Simulation summary

TiSn<sub>3</sub>SSe<sub>7</sub> in P3m1, nitrogen on the selenium site (NSe) (site 4 of 7), site fraction 1/28 / HSEsol / calculated largest E<sub>g</sub> near the Fermi energy: 0.545 eV / calculated E<sub>LUMO</sub> − E<sub>HOMO</sub>: 0.545 eV / net spin magnetic moment per cell: 1 μ_B / largest on-site spin moment: 0.785 μ_B
RbAcIn2Br6 in R3, Tl substituting for In (site 1 of 2), 1 in 6 / B3PW91 / calculated largest E<sub>g</sub> near the Fermi energy: 4.489 eV / calculated E<sub>LUMO</sub> − E<sub>HOMO</sub>: 4.489 eV
ordered Sb<sub>2</sub>Se<sub>0.5</sub>Te<sub>2.5</sub> in Cm, sulfur on the tellurium site (STe) (site 3 of 5), site fraction 1/15 / PBE0-1/3 / calculated largest E<sub>g</sub> near the Fermi energy: 1.243 eV / calculated E<sub>LUMO</sub> − E<sub>HOMO</sub>: 1.243 eV
Cd<sub>5</sub>ZnS<sub>2</sub>Se<sub>4</sub> in Cm, neutral vacancy on the sulfur sublattice (VS) (site 1 of 2), calculated in a cell of 36 atoms / HSE06 / calculated largest E<sub>g</sub> near the Fermi energy: 2.288 eV / calculated E<sub>LUMO</sub> − E<sub>HOMO</sub>: 2.288 eV
In<sub>6</sub>AlP<sub>7</sub> in Cm, neutral vacancy on the phosphorus sublattice (VP) (site 4 of 4), calculated in a cell of 28 atoms / r²SCANh (remark: doubtful: the moment doesn't fit the electron count, so bands are partly filled on this k-mesh) / calculated largest E<sub>g</sub> near the Fermi energy: 0.525 eV / calculated E<sub>LUMO</sub> − E<sub>HOMO</sub>: 0.000 eV / net spin magnetic moment per cell: 0.750 μ_B / largest on-site spin moment: 0.083 μ_B
wurtzite MgTe in P63mc, Hf substituting for Mg, 1 in 18 / HSE06 / calculated largest E<sub>g</sub> near the Fermi energy: 2.438 eV / calculated E<sub>LUMO</sub> − E<sub>HOMO</sub>: 0.775 eV / net spin magnetic moment per cell: 2 μ_B / largest on-site spin moment: 1.155 μ_B; vs experimental value: undoped MgTe (β, wurtzite, P63mc): band gap = 3.49 eV (direct)
Ga<sub>6</sub>AlAs<sub>7</sub> in R3, neutral vacancy on the gallium sublattice (VGa) (site 2 of 2), calculated in a cell of 42 atoms / RS-DDH (remark: doubtful) / calculated largest E<sub>g</sub> near the Fermi energy: 0.734 eV / net spin magnetic moment per cell: 3 μ_B / largest on-site spin moment: 0.260 μ_B
Rb<sub>4</sub>MnBr<sub>6</sub> in R-3c, neutral interstitial hydrogen (H<sub>i</sub>), calculated in a cell of 44 atoms / r2SCAN / calculated largest E<sub>g</sub> near the Fermi energy: 2.355 eV / calculated E<sub>LUMO</sub> − E<sub>HOMO</sub>: 2.355 eV